Calculated properties

Interstitial B in BN (F-43m) (charge 0, C2v symmetry, atom: the defect's B, with 1 N and 2 B as neighbours) was studied in r2SCAN, where its single-atom (Einstein) wavenumber (stiffest axis, with all other atoms held) equals 1395 cm-1, its single-atom (Einstein) wavenumber (middle axis, with all other atoms held) equals 1028 cm-1 and its single-atom (Einstein) wavenumber (softest axis, with all other atoms held) equals 524 cm-1.
Within r2SCAN, the point defect Al_{Si} in 4H-SiC (4H polytype, charge -1, C3v symmetry, atom: the defect's Al, with 4 C as neighbours) is found to have a single-atom (Einstein) wavenumber (stiffest axis, with all other atoms held) of 453 cm-1, a single-atom (Einstein) wavenumber (middle axis, with all other atoms held) of 453 cm-1 and a single-atom (Einstein) wavenumber (softest axis, with all other atoms held) of 448 cm-1.
Within PBEsol at r2SCAN's lattice, Be_{Ga}–Ca_{Ga} in β-Ga2O3 (No. 12) (charge -1, at a 4-fold site of Ga and a 6-fold site of Ga, C1 symmetry, atom: the defect's Be, with 4 O as neighbours) is found to have a single-atom (Einstein) wavenumber (stiffest axis, with all other atoms held) of 621 cm-1.
Within r2SCAN, B_{Al}–N_{i} in wurtzite AlN (No. 186) (charge +1, Cs symmetry, atom: the defect's B, with 4 N as neighbours) (remark: the ground state's spin is unsure) is found to have a single-atom (Einstein) wavenumber (stiffest axis, with all other atoms held) of 704 cm-1, a single-atom (Einstein) wavenumber (middle axis, with all other atoms held) of 671 cm-1 and a single-atom (Einstein) wavenumber (softest axis, with all other atoms held) of 654 cm-1.
Within HSE06 at r2SCAN's lattice, the point defect F_{C} in cubic diamond (C) (charge -1, C3v symmetry, atom: the defect's F, with 1 C as neighbours) is found to have a single-atom (Einstein) wavenumber (stiffest axis, with all other atoms held) of 865 cm-1.